{"formula": "SiH3SiH2/CoSi2(111) (Si termination, CO precoverage 3.6 nm⁻²)", "case": "1.12 nm² surface supercell", "xc": "RPBE//rev-vdW-DF2", "remark": "the same calculation in rev-vdW-DF2 missed its lab check on clean surfaces; a bond is so stretched that an adsorbate may be little more than its pieces", "weakening of adsorption relative to the clean surface (positive if weaker) [eV]": 0.67}
{"formula": "a free-standing (010) film of 6 cation layers cut from polar orthorhombic (Pca21) HfO2", "case": "polar axis c, with 1 × (O replaced by NH) on each face per 26 Å² cell", "xc": "r2SCAN+rVV10", "remark": "not checked against measurements", "ratio of mid-film to bulk polar displacement along the bulk polar direction [%]": 90, "absolute in-plane polar displacement of the cations with respect to the anions at mid-film [Å]": 0.266, "magnitude of the relative cation–anion displacement along the surface normal in the middle of the slab [Å]": 0.000}
{"formula": "the reaction cyclo[CH(SiCl3)CHCHCHCH]* → cyclo[CH(SiCl2)CHCHCHCH]* + Cl* on Ru/Si-terminated CsCl-type RuSi(110)", "xc": "rev-vdW-DF2", "remark": "this method missed its lab check; DFT didn't follow the whole path", "forward barrier Ea,fwd, referenced to the adsorbed reactant [eV]": 1.49, "saddle-point energy with respect to the gaseous reactant [eV]": 0.05}
{"formula": "amorphous Al2O3 with 7.2 OH/nm²", "case": "trimethylgallium adsorbed, 10 Pa gas pressure, 1.11 nm² cell", "xc": "transition-state theory on rev-vdW-DF2//r2SCAN+rVV10", "remark": "not checked against measurements; includes a surface proton's move; one patch of a glass that a learned potential made; the slab has a lower form", "log10(equilibrium coverage) of the molecularly adsorbed species at 250 °C, as a fraction of sites and with reactions neglected": -4.9}
{"formula": "sinoite (Si2ON2)", "case": "Co_i", "xc": "r2SCAN with HSE06 band edges", "remark": "a lower state may be missing; a charge may not be stable; the carriers may be the host's own", "lowest stable charge state [e]": -3}
{"formula": "transition state of the gas-phase silylation Rh(hfac)(CO)2 + Si2H6 → Rh(SiH3)(CO)2 + SiH3OC(CF3)(CHC(CF3)(O))", "case": "singlet path, step 2 of 2; hfac: hexafluoroacetylacetonate", "xc": "ωB97X-D3(BJ)", "separation of the silicon and oxygen atoms between which the reaction forms a bond [Å]": 2.05, "Mayer bond index of the Si-O bond that the reaction creates": 0.46}
{"formula": "elementary step SiH(CH3)2* + * → Si(CH3)2* + H* on Mo(110)", "xc": "harmonic transition-state theory on rev-vdW-DF2", "remark": "this method missed its lab check on barriers", "log10 of the forward rate constant in s⁻¹ at 200 °C": 12.5, "log10 of the forward rate constant in s⁻¹ at 300 °C": 12.7, "log10 of the forward rate constant in s⁻¹ at 400 °C": 12.9, "base-10 logarithm of the per-site reverse rate constant in s⁻¹ at 300 °C and unit coverages": 10.9}
{"formula": "Ta", "sg": "Im-3m", "case": "[211] tensile deformation with full transverse and shear relaxation", "xc": "r²SCAN", "remark": "not checked against measurements; the crystal gives way abruptly", "engineering strain at the peak of the tensile stress–strain curve [%]": 16.2}
{"formula": "amorphous SiO2 with 4.1 OH/nm²", "case": "band of the rock of CH3 bonded to C (mixed with the O-C stretch of CH3 bonded to O; C-C stretch of CH2 bonded to C and Si; the higher in wavenumber of 2 such; one mode per cell) at the reacting site after the step O-H* + Si(nPr)(OMe)3 → O-Si(nPr)(OMe)2* + MeOH, 1.5 nm² supercell", "xc": "rev-vdW-DF2", "remark": "such values missed their lab check in r2SCAN+rVV10; one small patch, and a learned potential made the glass; the product may have lower forms", "harmonic frequency [cm^-1]": 1053}
{"formula": "adsorption system of AlCl3 on hydroxylated Y2O3(111) (bixbyite), 3.1 bridging OH nm^-2", "case": "adsorbed as the whole molecule, 0.52 per square nanometre", "xc": "rev-vdW-DF2//r2SCAN+rVV10", "remark": "not checked against measurements", "E_ads (vs. ½ Al2Cl6) [eV]": -3.06}
{"formula": "W(110)-supported Pt6 cluster", "case": "most stable configuration found, no reaction with the surface", "xc": "GGA-PBEsol", "remark": "the same calculation in r2SCAN+rVV10 missed its lab check; the program warned about an electronic state", "energy released per atom on forming the adsorbed cluster from free gas-phase atoms (positive if exothermic) [eV]": 7.31}
{"formula": "amorphous InGaZnO4", "case": "In atom (bonded to 5 O and 1 H; to 6 O without the defect; 2.25 Å from the defect) at an O vacancy holding one H (charge -1; as H on metal; the missing O was bonded to 3 In and 1 Ga; nearest metals In at 2.1 Å, In at 2.3 Å, Ga at 2.4 Å, In at 2.6 Å and Ga at 3.7 Å)", "xc": "r²SCAN", "remark": "such values missed their lab check, which had only other elements; a learned potential made the glass; metals trap two of the electrons, and in HSE06 such forms are almost never as stable as charge +1", "¹¹⁵In quadrupole coupling C_Q (eQV_zz/h) [MHz]": 315, "ηQ": 0.49}